Computed values

formula  system  functional  remark  result
baddeleyite (zirconia)  Zr-site Ir (Ir_Zr), charge -3  r2SCAN  -  average Bader charge of 2 Zr atoms 3.1 Å from the defect center 2.58 e; Bader effective charge of an individual Zr atom at a distance of 3.4 Å from the defect center 2.64 e; Bader effective charge of an individual Zr atom at a distance of 3.5 Å from the defect center 2.65 e; Bader effective charge of an individual O atom at a distance of 3.6 Å from the defect center -1.35 e; Bader effective charge of an individual O atom at a distance of 3.7 Å from the defect center -1.36 e; Bader effective charge of an individual Zr atom at a distance of 3.7 Å from the defect center 2.62 e
Na on Ru's site in amorphous Ru46W28N26  mean over sites  PBEsol on r2SCAN geometries  not checked against measurements; a learned potential made the glass; the glass settled further at some sites; only 2 sites gave a value  substitution energy relative to bulk Na and bulk Ru 1.69 eV
hexagonal lanthanum oxide  O self-interstitial (Oᵢ), net spin 0 μB at charge +2 and 1 μB at charge +1, in a metastable form at charge +1  r2SCAN  one charge is never the lowest (negative U); one vibration describes it poorly; from an extrapolated curve; such barriers missed their lab check, and real ones can be far lower  Marcus barrier height for electron trapping at the defect with charge +2 0.10 eV
reaction SiHCl₃* → SiHCl₂* + Cl* on Ni-terminated δ-Ni₂Si(100) (axes b < a < c) precovered with 2.9 CH₂CHCH₂ per nm²  1.05 nm² cell  harmonic transition-state theory on RPBE//rev-vdW-DF2  the layer rearranges into a higher form than its reference, and a lower one may exist; a pose with a barely broken bond is lower; an adsorbed state may be short-lived; the barrier may be too high, as the path starts above the reactants' lowest state; the reactant is unbound in this method, so this means little  decadic logarithm of the forward rate coefficient in s⁻¹ at 200 °C 8.2; decadic logarithm of the forward rate coefficient in s⁻¹ at 300 °C 9.0; decadic logarithm of the forward rate coefficient in s⁻¹ at 400 °C 9.5